Calculated properties

TiB2 (titanium boride) (P6/mmm, hexagonal), Mg diffusion by exchange with a vacancy, on the Ti sublattice, in a pair with one Ti vacancy | DFT-r2SCAN | Bader charge on Mg at the saddle point: 1.66 e | magnetic moment of Mg at the transition state: 0 Bohr magnetons | transition-state relaxation volume: 5.9 Å^3 | minimum Mg-B distance at the transition state: 2.31 Å | minimum Mg-Ti distance at the transition state: 2.57 Å
Cr adatom on Pt(100) | transition-state theory on r2SCAN+rVV10 (remark: this method missed its lab check on barriers; the prefactor is assumed, and may be tenfold off) | exchange rate per path with a surface atom at 25 °C: 210 s⁻¹ | exchange rate per path with a surface atom at 100 °C: 24000 s⁻¹ | exchange rate per path with a surface atom at 250 °C: 5.5e+06 s⁻¹ | exchange rate per path with a surface atom at 400 °C: 1.1e+08 s⁻¹